bare β-Si3N4(10-10), N atom (bonded to 3 H, and to Si of the surface) of intact adsorbed NH3, coverage 0.76 per nm²; r2SCAN ΔSCF on r2SCAN+rVV10 geometries (remark: not checked against measurements); N 1s CLS relative to N coordinated to 3 H in an isolated NH3 molecule 3.52 eV; N 1s binding-energy shift excluding final-state relaxation, relative to N coordinated to 3 H in gaseous NH3 5.16 eV; final-state contribution to the N 1s core-level shift relative to N bonded to 3 H in gas-phase NH3 -1.64 eV
(101)-oriented α-cristobalite SiO2 with 4.9 × 10¹⁴ surface F atoms/cm², N atom (bonded to 2 H and N, and to Si of the surface) of intact adsorbed N2H4, coverage 0.61 × 10¹⁴ cm⁻²; PBEsol ΔSCF on r2SCAN+rVV10 geometries (remark: not checked against measurements); N 1s binding energy shift relative to N bonded to 2 H and N in gas-phase N2H4 1.98 eV
zinc-blende GaAs [F-43m], N–Ga defect pair (N(As)–Ga(As)), charge -2, atom: N with 4 Ga at 2.03 to 2.12 Å, part of the defect; HSE06 ΔSCF on r2SCAN geometries (remark: such values missed their lab check; one k-point can split like atoms by about 0.3 eV); N 1s BE shift referenced to the nitrogen-on-arsenic defect with charge 0 -0.61 eV
wurtzite AlN [P63mc], vacancy–Be defect pair (V(N)–Be(Al)), charge 0, atom: N with 1 Be at 1.71 Å and 3 Al at 1.88 Å, 1.7 Å from the defect; HSE06 ΔSCF on r2SCAN geometries (remark: such values missed their lab check); N 1s core-level binding energy shift from the defect-free crystal -0.22 eV
hydroxylated (-111) facet of m-HfO2 bearing 2.3 terminal and 2.3 bridging OH groups plus 2.3 adsorbed H2O per nm², N atom (bonded to 2 C and Hf; one of 3 alike) of intact adsorbed Hf(NEtMe)4, coverage 0.76 × 10¹⁴ cm⁻²; HSE06 ΔSCF on r2SCAN+rVV10 geometries (remark: not checked against measurements; at best metastable, as a reacted form is lower; a bond of the surface opens); ΔBE(N 1s) relative to N bonded to 2 C and 1 Hf in Hf(NEtMe)4(g) -0.63 eV
a-HfO2 between two TiN(001) contacts, N atom (bonded to 4 Ti at 1.98 to 2.09 Å; 2.2 Å from the defect's centre; in the electrode's outer plane) at a Ti vacancy (in the electrode's outer plane) in a stack; r2SCAN ΔSCF (remark: atoms' shifts narrowly missed their lab check; one small model of the interface; the stack has a lower, rebuilt form); N 1s chemical shift relative to the same atom in the absence of the defect -0.68 eV
bare C54-TiSi2(001), N atom (in C6H18N3Ti; bonded to 2 C and Ti, and to Ti of the surface; one of 2 alike) of reacted TiCp(NMe2)3 (split into C6H18N3Ti (on Si and Ti) and C5H5 (on Ti)), coverage 0.64 per nm²; RPBE ΔSCF on r2SCAN+rVV10 geometries (remark: not checked against measurements; the thin slab distorts; the surface is metastable, as it has a lower form; other products may be lower); core-level N 1s binding-energy shift (relative to N bonded to 2 C and Ti in gaseous TiCp(NMe2)3, after adding the adsorbate-free surface's work function) -0.73 eV
SiO2/GaN stack with interfaces on the polar GaN faces, N atom (bonded to 4 Ga at 1.91 to 1.99 Å; 2.1 Å from the defect's centre; 1.5 Å into the GaN from the interface at the Ga face (0001) of GaN) at a Ga dangling bond (backed by three N) with added O (charge -1; 0.2 Å into the GaN from the interface at the Ga face (0001) of GaN) in a stack; r2SCAN ΔSCF on HSE06 geometries (remark: atoms' shifts narrowly missed their lab check; one small model of the interface); N 1s chemical shift relative to the same atom in the absence of the defect -0.91 eV
Si3N4/GaN stack with interfaces on the polar GaN faces, N atom (bonded to 2 Si at 1.65 to 1.66 Å with an angle of 142°; 3.3 Å from the defect's centre; 2.1 Å into the amorphous Si3N4 from the interface at the N face (000-1) of GaN) at an N vacancy (charge +1; 5.3 Å into the amorphous Si3N4 from the interface at the N face (000-1) of GaN) in a stack; PBEsol ΔSCF on HSE06 geometries (remark: atoms' shifts narrowly missed their lab check; one small model of the interface; includes a wider rearrangement of the stack; atoms move off their sites; a bond of the stack has broken); N 1s chemical shift relative to the same atom in the absence of the defect -1.92 eV; N 1s chemical shift due to initial-state effects, relative to the same atom in the defect-free system -1.84 eV; final-state contribution to the N 1s core-level shift relative to the same atom without the defect -0.08 eV
silicon (100) surface in the 2×1 reconstruction with one fluorine atom bonded to each dimer atom, N atom (bonded to 3 Si of the surface) of reacted NF3 (split into N (on Si) and 3 × F (on Si)), coverage 0.85 × 10¹⁴ cm⁻²; PBEsol ΔSCF on r2SCAN+rVV10 geometries (remark: not checked against measurements; other products may be lower); N 1s CLS relative to N coordinated to 3 F in an isolated NF3 molecule -10.08 eV
Si3N4/Al0.25Ga0.75N stack with interfaces on the polar Al0.25Ga0.75N faces, N atom (bonded to 2 Al at 1.90 to 1.96 Å and 2 Ga at 1.92 to 1.95 Å; 2.3 Å from the defect's centre; 5.9 Å into the Al0.25Ga0.75N from the interface at the N face (000-1) of Al0.25Ga0.75N) at interstitial H (charge -1; 4.6 Å into the Al0.25Ga0.75N from the interface at the N face (000-1) of Al0.25Ga0.75N) in a stack; PBEsol ΔSCF on HSE06 geometries (remark: atoms' shifts narrowly missed their lab check; one small model of the interface); ΔEB(N 1s) with respect to the mean EB inside the Al0.25Ga0.75N without the defect -0.65 eV; initial-state N 1s CLS vs. the mean line of the defect-free Al0.25Ga0.75N interior -0.73 eV; final-state contribution to the N 1s binding-energy shift relative to the mean line inside defect-free Al0.25Ga0.75N 0.08 eV
Cl-terminated Si0.5Ge0.5(100)-(2×1) (one Cl per dimer atom), N atom (bonded to 2 C and Hf, and to Si of the surface) of intact adsorbed Hf(NMe2)4, coverage 0.82 × 10¹⁴ cm⁻²; HSE06 ΔSCF on r2SCAN+rVV10 geometries (remark: not checked against measurements; one random arrangement of the alloy; at best metastable, as a reacted form is lower); N 1s binding energy shift relative to N bonded to 2 C and one Hf in gas-phase TDMAH 1.77 eV
am-InGaZnO4 with a surface OH concentration of 6.9 per nm², N atom (bonded to 2 C and In, and to Ga of the surface; one of 2 alike) of intact adsorbed In(NMe2)3, coverage 0.86 × 10¹⁴ cm⁻²; r2SCAN ΔSCF on r2SCAN+rVV10 geometries (remark: not checked against measurements; one small patch, and a learned potential made the glass; the surface is metastable, as it has a lower form); core-level N 1s binding-energy shift (relative to N bonded to 2 C and In in gaseous In(NMe2)3) 0.67 eV; initial-state part of the N 1s shift (relative to N bonded to 2 C and In in gaseous In(NMe2)3) 1.62 eV; final-state (screening) part of the N 1s shift (relative to N bonded to 2 C and In in gaseous In(NMe2)3) -0.95 eV
Si3N4 with an overlayer of SiO2, N atom (bonded to 2 Si at 1.61 to 1.64 Å with an angle of 117°; 0.0 Å from the defect's centre; 4.4 Å into the amorphous Si3N4 from the interface) at an N dangling bond (backed by two Si) (charge -1; 4.4 Å into the amorphous Si3N4 from the interface) in a stack; PBEsol ΔSCF on HSE06 geometries (remark: atoms' shifts narrowly missed their lab check; one small model of the interface); N 1s chemical shift relative to the same atom in the absence of the defect -2.70 eV; N 1s chemical shift due to initial-state effects, relative to the same atom in the defect-free system -2.22 eV; final-state contribution to the N 1s core-level shift relative to the same atom without the defect -0.48 eV
hydroxylated anatase TiO2(001), with 4.7 terminal OH per nm², N atom (in C8H26N4Zr; bonded to 2 C and Zr; one of 2 alike) of reacted Zr(NMe2)4 (turned into C8H26N4Zr (with H2 from the slab, on O)), coverage 0.78 per nm²; r2SCAN ΔSCF on r2SCAN+rVV10 geometries (remark: not checked against measurements; the real surface's full reconstruction is left out; other products may be lower); ΔEb(N 1s) vs. gas-phase Zr[N(CH3)2]4 (N bonded to 2 C and Zr) 0.29 eV; ΔE_initial(N 1s) relative to N bonded to 2 C and Zr in Zr(NMe₂)₄(g) 1.31 eV; final-state (screening) part of the N 1s shift relative to N bonded to 2 C and Zr in gaseous Zr(NMe2)4 -1.02 eV
adsorbate-free W (110) facet, N atom (bonded to C and N, and to 2 W of the surface) of intact adsorbed benzotriazole, coverage 0.88 × 10¹⁴ cm⁻²; RPBE ΔSCF on r2SCAN+rVV10 geometries (remark: not checked against measurements); core-level N 1s binding-energy shift (relative to N bonded to N and C in gaseous benzotriazole, after adding the adsorbate-free surface's work function) -0.76 eV